Simulation summary

Q: What does r²SCAN+U give for vanadium(III) phosphate in Pnma, #62?
A: The energy of formation is -2.54 eV per atom.

Task: estimate the r²SCAN result for Ga2Cu3Ni in C2/m, #12.
Answer: energy of formation -0.12 eV per atom

Task: estimate the r²SCAN+rVV10 result for EuSrBr4 in P2/m, #10.
Answer: energy of formation -2.32 eV per atom

Q: What does r²SCAN+rVV10 give for PdAgCs2Br5 in P4/mmm, #123?
A: The energy of formation is -1.18 eV per atom.

Q: What does r²SCAN+rVV10 give for SrPdTe in P-6m2?
A: The energy of formation is -1.28 eV per atom.

Q: What does r²SCAN give for Sn2MnEr in Pbam, #55?
A: The energy of formation is -0.47 eV per atom.

Task: estimate the r²SCAN result for Ga3RhV12 in Pmmm, #47.
Answer: energy of formation -0.28 eV per atom

Task: estimate the r²SCAN result for AlTi4C2Se in P-6m2, #187.
Answer: energy of formation -0.98 eV per atom